Crystal & Symmetry & Case & Method & Remark & Result & lab value \\
\hline
cubic Ba2LuTaO6 & Fm-3m, no. 225 & substitutional Mo impurity at the Ta site (MoTa), 1/4 substitution & DFT (PBEsol) & - & M_tot per cell 1 μ_B; largest atomic spin magnetic moment 0.520 μ_B & - \\
trigonal RbScGeCl6 (11-20) surface & P312, no. 149 & 10.0 Å slab & DFT (PBEsol) & - & CBM depth below vacuum 3.51 eV & - \\
perovskite KNiF3 & Pm-3m & neutral K vacancy, 40-atom cell & DFT (PBEsol) & doubtful & M_tot per cell 0.001 μ_B; largest atomic spin magnetic moment 1.542 μ_B & - \\
triclinic K2In2AsP & P-1, no. 2 & - & BEEF-vdW & - & average electron effective mass 0.20 m_0 & - \\
triclinic Mg6InBi5 (010) surface & P-1, no. 2 & 13.1 Å slab & DFT (PBEsol) & - & calculated energy band gap 0.00 eV & - \\
orthorhombic MgNi5 (100) surface & Cmmm, no. 65 & 10.7 Å slab & DFT (r2SCAN) & - & average distance from each atom to its closest neighbor 2.422 angstrom; height difference between the highest and lowest nuclei in the film 9.525 angstrom; closest atom–atom distance 2.334 angstrom & - \\
tetragonal Mg7CuO8 & P4/mmm, no. 123 & neutral Mg-on-Cu antisite defect (MgCu), 64-atom supercell, elemental reference states & MACE-MPA-0 (machine-learned potential) & - & defect formation energy -4.33 eV & - \\
cubic Pt7In & Fm-3m, no. 225 & substitutional Cd impurity at the In site (CdIn), 1/8 substitution & hybrid DFT (HSE06) & doubtful & substitution energy E_sub 0.68 eV & - \\
monoclinic Ga2S3 & - & substitutional I impurity at the S site (IS) (site 2 of 3), 1/18 substitution & DFT (r2SCAN) & - & calculated width of the largest electronic gap close to EF 1.718 eV; calculated ε(lowest unoccupied) − ε(highest occupied) 0.000 eV & undoped Ga2S3 (α, monoclinic, Cc): optical gap 3.44 eV \\
Ta2Mo5C3N4 & P-6m2 & B substituting for C (next to 3 Mo and 3 Ta), 11.1% B & MS1 & - & density of states N(E) averaged over approximately EF ± 0.4 eV 0.422 states/eV per atom & - \\
Zr2InN & Cmcm & (001) surface, 4.6 Å film & DFT (r2SCAN) & - & calculated energy band gap 0.00 eV & - \\
orthorhombic Ti3Ru & Cmcm, no. 63 & - & DFT (r2SCAN) & - & unit-cell edge length a 6.464 angstrom; lattice parameter b 8.965 angstrom; c 4.305 angstrom & - \\
Ba3Cu2O6 & I4/mmm & (101) surface, 11.5 Å film & vdW-DF-cx & doubtful: it includes the strain energy of another functional's geometry & surface formation energy 0.97 J m⁻² & - \\
L12-ordered CoPt3 & - & substitutional Mg impurity at the Pt site (MgPt), 1/24 substitution & hybrid DFT (HSE06) & doubtful & M_tot per cell 22.98 μ_B & - \\
monoclinic Hf2SnGeO8 & P2/m, no. 10 & neutral Ge-on-Hf antisite defect (GeHf), 24-atom supercell, elemental reference states & r2SCAN+D3(BJ) & - & defect formation energy 6.32 eV & - \\
rhombohedral K5LiSb2 & R-3m, no. 166 & - & DFT (r2SCAN) & - & atomic volume 37.9 A^3/atom & - \\